double perovskite Ba2CdWO6 | r2SCAN meta-GGA | enthalpy of formation: -2.64 eV/atom
TlOs2O4(PO4) (C2, #5) | r2SCAN meta-GGA | enthalpy of formation: -1.46 eV/atom
(N2S3)(AsF6)2 (P1, #1) | r2SCAN+D4 | calculated density: 3.06 g/cm3
NiMn2Cl6 (Pnnm, #58) | r2SCAN+U+rVV10 | calculated density: 3.36 g/cm3 | energy relative to competing phases: 29 meV per atom
IrCuB (Fdd2, #43) | DFT (PBE) | enthalpy of formation: -0.18 eV/atom
KMnCl3 (P63/mmc, #194) | r2SCAN+U+rVV10 | calculated density: 2.63 g/cm3 | energy relative to competing phases: 40 meV per atom; vs experiment: KMnCl3 (tetragonal perovskite): density 2.67 g/cm³ (flotation in toluene)
ScRhSi (Pnma, #62) | DFT (PBE) | calculated density: 6.05 g/cm3 | energy relative to competing phases: -72 meV per atom | crystal binding energy relative to isolated atoms: 5.91 eV/atom | total DOS at the Fermi energy: 0.40 per eV per atom
SrGeOS2 (P212121, #19) | r2SCAN meta-GGA | calculated density: 3.69 g/cm3 | crystal binding energy relative to isolated atoms: 4.54 eV/atom; vs experiment: SrGeOS2 (orthorhombic): density 3.51 g/cm³ (calculated from X-ray cell)
ZrSe2S (P21/m, #11) | r2SCAN+rVV10 | net spin moment: 0.00 Bohr magnetons per atom
Li3CuS2 (R-3c) | HSE06 hybrid DFT | theoretical band gap: 3.90 eV
TiSBr (P21/m, #11) | r2SCAN meta-GGA | calculated density: 3.83 g/cm3 | energy relative to competing phases: 15 meV per atom | crystal binding energy relative to isolated atoms: 4.53 eV/atom | total DOS at the Fermi energy: 0.34 per eV per atom
NiMnTiO4 (Imma, #74) | DFT (PBEsol) | net spin moment: 0.43 Bohr magnetons per atom